First-principles data

Compound & Symmetry & Case & Functional & Remark & Result \\
\hline
Au12Ag3Al & P4/mmm & Hg substituting for Au (site 2 of 5), 1 in 24 & TM & - & near-Fermi-level density of states (DOS, window half-width ≈ 0.4 eV) 0.295 states/eV per atom \\
PuReB₂ & Pnma & neutral vacancy on the Re sublattice, 32-site supercell & BEEF-vdW & - & near-Fermi-level density of states (DOS, window half-width ≈ 0.4 eV) 1.258 states/eV per atom; spin polarization ratio near the Fermi energy 1.05 %; total spin moment ms of the cell 0.217 Bohr magnetons; maximum local spin moment 4.753 Bohr magnetons \\
Al8C3N4 & R-3m & F substituting for N (site 2 of 2), 1 in 12 & DFT (PBEsol) & - & near-Fermi-level density of states (DOS, window half-width ≈ 0.4 eV) 0.092 states/eV per atom \\
Mg13Ag2 & P-1 & - & MS2 & - & near-Fermi-level density of states (DOS, window half-width ≈ 0.4 eV) 0.345 states/eV per atom \\
Pd₂In₃ & P-3m1 & As incorporated on the In sublattice (6-fold site), 1 in every 18 substituted & BEEF-vdW & - & near-Fermi-level density of states (DOS, window half-width ≈ 0.4 eV) 0.322 states/eV per atom \\
NbCr₂Pd₉ & P4/mmm & - & r2SCAN meta-GGA & - & near-Fermi-level density of states (DOS, window half-width ≈ 0.4 eV) 0.797 states/eV per atom; spin polarization ratio near the Fermi energy 45.78 %; maximum local spin moment 3.488 Bohr magnetons \\
Ta2MoSe4Te2 & P3m1 & Sb substituting for Te (site 2 of 2), 1 in 8 & r2SCAN+rVV10 & doubtful: the cells may differ in a second way, such as a distortion that only some of them made, so their differences needn't come from the stated change & near-Fermi-level density of states (DOS, window half-width ≈ 0.4 eV) 0.549 states/eV per atom \\
AuCuIn2Sn4 & P3m1 & neutral In-on-Au antisite, 32-atom cell & DFT-LDA & doubtful: the cell, or its vacuum, may be too small for this result & near-Fermi-level density of states (DOS, window half-width ≈ 0.4 eV) 0.430 states/eV per atom \\
ScHfZr₆ & Amm2 & - & HSE06 hybrid DFT & - & near-Fermi-level density of states (DOS, window half-width ≈ 0.4 eV) 0.589 states/eV per atom \\
ordered Ta₁.₅Nb₀.₅CN & P3m1 & - & rSCAN & - & near-Fermi-level density of states (DOS, window half-width ≈ 0.4 eV) 0.541 states/eV per atom \\
KReF6 & R-3m & - & DFT (PBEsol) & - & near-Fermi-level density of states (DOS, window half-width ≈ 0.4 eV) 0.516 states/eV per atom; spin polarization ratio near the Fermi energy 99.87 %; maximum local spin moment 1.595 Bohr magnetons \\
ordered La₃In₀.₇₅Ga₀.₂₅ & P4/mmm & Hf incorporated on the La sublattice (site 3 of 5), 1 in every 24 substituted & r2SCAN+SOC & - & near-Fermi-level density of states (DOS, window half-width ≈ 0.4 eV) 1.105 states/eV per atom \\
CaNiCu₄ & P-6m2 & - & DFT (PBEsol) & - & near-Fermi-level density of states (DOS, window half-width ≈ 0.4 eV) 0.383 states/eV per atom; Voigt–Reuss–Hill shear modulus 55.69 GPa; Hill Young's modulus EH 144.0 GPa; elastic stiffness coefficient c11 174.4 GPa; elastic stiffness coefficient c12 73.95 GPa; elastic stiffness coefficient c13 81.62 GPa \\
Nb₂Pd₉Sb & P4/mmm & neutral vacancy on the Pd sublattice (site 2 of 4), 24-site supercell & r2SCAN+rVV10+SOC & - & near-Fermi-level density of states (DOS, window half-width ≈ 0.4 eV) 0.665 states/eV per atom \\
Cu3Au-type PdCu₃ & - & Mg incorporated on the Pd sublattice, 1 in every 8 substituted & r2SCAN meta-GGA & doubtful & near-Fermi-level density of states (DOS, window half-width ≈ 0.4 eV) 0.285 states/eV per atom \\
Fe5Al2Si & Fmmm & - & DFT-LDA & doubtful: the average over energy may be far from the value at the Fermi level itself, and can even change the other way & near-Fermi-level density of states (DOS, window half-width ≈ 0.4 eV) 0.912 states/eV per atom \\
SrNiSn2Ge & I4mm & neutral Sr vacancy, 25-atom cell & DFT-LDA & - & near-Fermi-level density of states (DOS, window half-width ≈ 0.4 eV) 0.400 states/eV per atom \\
Co₅Pt₃Pd₂ & P4/mmm & Fe incorporated on the Co sublattice (next to 4 Co and 8 Pt), dopant: Fe, 10% & r2SCAN meta-GGA & - & near-Fermi-level density of states (DOS, window half-width ≈ 0.4 eV) 0.782 states/eV per atom; spin polarization ratio near the Fermi energy -63.59 %; total spin moment ms of the cell 24.84 Bohr magnetons; maximum local spin moment 3.286 Bohr magnetons \\
Ta₂NbN₃ & P6₃/mmc & Pb incorporated on the Ta sublattice, 1 in every 16 substituted & r2SCAN+SOC & - & near-Fermi-level density of states (DOS, window half-width ≈ 0.4 eV) 0.261 states/eV per atom \\
L10 VIr & P4/mmm & Nb incorporated on the Ir sublattice, 1 in every 16 substituted & HSE06 hybrid DFT & - & near-Fermi-level density of states (DOS, window half-width ≈ 0.4 eV) 0.528 states/eV per atom \\
SiBi₃S₆ & Cmc2₁ & - & MS-B86bl & - & near-Fermi-level density of states (DOS, window half-width ≈ 0.4 eV) 0.353 states/eV per atom \\
Ti₃ZnN & P6₃/mmc & - & HSE12s & - & near-Fermi-level density of states (DOS, window half-width ≈ 0.4 eV) 0.306 states/eV per atom \\
Ba₃Sr₃Ca₈ & P-1 & neutral vacancy on the Sr sublattice (next to 4 Ba, 6 Ca and 2 Sr), 28-site supercell & r2SCAN meta-GGA & - & near-Fermi-level density of states (DOS, window half-width ≈ 0.4 eV) 1.283 states/eV per atom \\
PtTa₂S₂Se₄ & - & P incorporated on the Se sublattice (3-fold site) in a sheet, dopant: P, 25% & AM05 & - & near-Fermi-level density of states (DOS, window half-width ≈ 0.4 eV) 0.386 states/eV per atom \\